Calculations on cyclo[CH(SiCl3)CHCHCHCH] adsorbed on Ni/Si-terminated NiSi(010) (axes b < a < c) with r2SCAN+rVV10//rev-vdW-DF2 (remark: the same calculation in rev-vdW-DF2 missed its lab check on binding energies) yield a harmonic free energy of adsorption at 10 Pa (200 °C) of -1.16 eV, a harmonic free energy of adsorption at 10 Pa (300 °C) of -0.85 eV and a harmonic free energy of adsorption at 10 Pa (400 °C) of -0.53 eV.
With RPBE//r2SCAN+rVV10, we obtain for the ligand transfer F* + GeCl4 → Cl* + GeFCl3, which hands Cl to a top Al atom (originally bonded to 3 O and 3 F) on fluorinated α-Al2O3 (0001) surface with an F coverage of 15.3 nm⁻² (surface area of 1.37 nm² per cell) (remark: r2SCAN+rVV10 missed its lab check on barriers; a lower path may exist; a surface atom is also pulled from its site) an activation barrier (from the adsorbed state) of 3.58 eV, a transition-state energy (relative to the separated reactants) of 3.74 eV, a reverse barrier (from the adsorbed products) of 1.52 eV and an overall barrier (largest rise from any state to a later one, desorption included) of 3.74 eV.
Calculations on the aqueous reaction NH3 + In(OH)2(OIn(OH)2(H2O))(H2O) → In(OH)2(NH2)(H2O) + In(OH)3(H2O) (undissociated molecules at 1 mol/L in pure water, no explicit solvent) with ωB97M-V/SMD//B3LYP-D4 (remark: checked against only a few measurements) yield a Gibbs energy of reaction at 25 °C of -3.6 kJ/mol and an electronic energy of reaction of 23.2 kJ/mol.
With DFT-r2SCAN, we obtain for wurtzite AlN with Sc on 33.3% of the cation sites, with the dopants filling adjacent basal planes in turn (stress-free, Al32Sc16N48 cell) a lattice constant a of 3.235 Å and a lattice constant c of 5.149 Å.
With B2GP-PLYP-D3(BJ)//ωB97X-D3(BJ), we obtain for the PH3⁺ + Ru(CO)2 + 2e⁻ fragmentation channel of gas-phase Ru(CO)2(PH3) under electron impact (remark: not checked against measurements) a thermochemical threshold energy at 0 K of 11.26 eV.
Calculations on polar orthorhombic (Pca21) Hf0.5Zr0.5O2 with Sc on 6.25% of the cation sites and compensating vacancies on 1.56% of the O sites (uniform cation-plane-crossing switching path through Pbcm (oxygen crosses), (111) film, ε_biax = +3%, one quasirandom Hf15Zr15Sc2O63 cell) with HSE06 on r2SCAN+rVV10 geometries yield a computed band gap (at the transition state) of 4.9 eV.
With harmonic transition-state theory on optB88-vdW//rev-vdW-DF2, we obtain for the surface reaction PO(ads) → O(ads) + P(ads) on Rh(211) (remark: the same calculation in rev-vdW-DF2 missed its lab check on barriers) a log10 of the forward rate constant in s⁻¹ (200 °C) of 3.1, a log10 of the forward rate constant in s⁻¹ (300 °C) of 4.8, a log10 of the forward rate constant in s⁻¹ (400 °C) of 5.9 and a log10 of the backward rate constant in s⁻¹ (300 °C, per site at unit coverages) of 3.8.
With harmonic transition-state theory on rev-vdW-DF2, we obtain for the reaction NH* + O* → OH* + N* on Si-terminated hexagonal MoSi2(10-11) (remark: this method missed its lab check on barriers) a log10 of the forward rate constant in s⁻¹ (200 °C, per site at unit coverages) of 4.2, a log10 of the forward rate constant in s⁻¹ (300 °C, per site at unit coverages) of 5.9, a log10 of the forward rate constant in s⁻¹ (400 °C, per site at unit coverages) of 7.1 and a log10 of the backward rate constant in s⁻¹ (300 °C, per site at unit coverages) of 13.1.
With RPBE-D3//r2SCAN+rVV10, we obtain for AlCl3 on hydroxyl-covered monoclinic ZrO2 (-111) with μ1-OH, bridging OH and H2O densities of 2.3, 2.3 and 2.3 nm⁻², respectively (not dissociated, surface concentration 0.75E14 cm-2) (remark: not checked against measurements; distant slab atoms move, so it may depend on the cell's size; a bond of the surface opens) an adsorption energy (against half a free Al2Cl6 molecule) of -2.11 eV.
Calculations on the reaction [CHO2]* + Ru(tmm)(CO)3 → [CHO2]Ru(tmm)(CO)2* + CO (Ru(tmm)(CO)3 = tricarbonyl(trimethylenemethane)ruthenium) at a full inhibitor layer of HCOOH (bound by HCOOH + NH2* → CHO2* + NH3; 4.3 per nm²) on a-Si3N4 with an areal density of 4.3 per nm² for NH2 and 4.3 per nm² for NH (surface cell area 1.16 nm², p = 10 Pa) with transition-state theory on ωB97M-V//r2SCAN+rVV10 (remark: not checked against measurements; an unconfirmed saddle; its edge-sharing tetrahedra may be unusually reactive; one patch of a glass that a learned potential made; the slab has a lower form; with estimated vibrations) yield a log10 of the net rate per site in s⁻¹, ignoring competing reactions (150 °C) of -13.8, a log10 of the net rate per site in s⁻¹, ignoring competing reactions (250 °C) of -11.2 and a log10 of the net rate per site in s⁻¹, ignoring competing reactions (350 °C) of -9.4.
With HSE06 on r2SCAN+rVV10 geometries, we obtain for rock salt GaN with Si on 6.25% of the cation sites and compensating vacancies on 2.08% of the cation sites (stress-free, one quasi-random Ga44Si3N48 cell) (remark: not checked against measurements) a highest filled level relative to the wurtzite phase's (aligned at the anions) of -0.96 eV and a lowest empty level relative to the wurtzite phase's (aligned at the anions) of -1.15 eV.
Calculations on the reaction O-H* + SiMe3(NC4H8) → O-SiMe2(NC4H8)* + CH4 (first ligand exchange) on OH-terminated α-cristobalite SiO2(101), 4.9 single SiOH/nm² (A = 1.63 nm² per surface cell) with r2SCAN+rVV10 yield a length of the new Si-O bond in the product of 1.68 Å.